Computed values

At the DFT-r2SCAN level, the Si_Cu-B_i pair in copper (Fm-3m, no. 225) (separated by 4.05 Å, 1 host atom adjacent to both, 6 Cu around B, 108-site supercell) shows a change in relaxation volume upon pair formation of -0.3 Å3, a largest displacement among the host lattice atoms of 0.17 Å, a QTAIM atomic charge q(Si) of 0.11 e, a shortest silicon-copper distance of 2.45 Å, an off-centre shift of silicon relative to its lattice site of 0.05 Å and a QTAIM atomic charge q(B) of -0.26 e.